Simulation summary

BiEu2Sb2 (space group Immm) ([010] axis strained by +2%, remaining dimensions unchanged) was studied in PBEsol, where its average distance from each atom to its closest neighbor equals 3.220 Å, its minimum first-shell distance around Bi equals 3.216 Å and its longest Bi bond length in the first coordination shell equals 3.295 Å.

Co2Pt (space group C2/m) (90° spiral spin structure) was studied in PBEsol, where its theoretical energy band gap equals 0.00 eV.